{"compound": "rhombohedral Sc2In2AlN5", "space_group": "R3m, No. 160", "method": "GGA-PBEsol", "computed min. direct gap [eV]": 2.216}
{"compound": "CsAsS2", "space_group": "R-3m", "method": "TASK", "computed min. direct gap [eV]": 2.136}
{"compound": "rhombohedral Mg2SnGeSe6", "space_group": "R3, No. 146", "method": "MS2", "computed min. direct gap [eV]": 0.492}
{"compound": "rhombohedral AuBiS2", "space_group": "R-3m, No. 166", "system": "(0001)-plane biaxial strain: +0.75%", "method": "DSH", "computed min. direct gap [eV]": 2.583}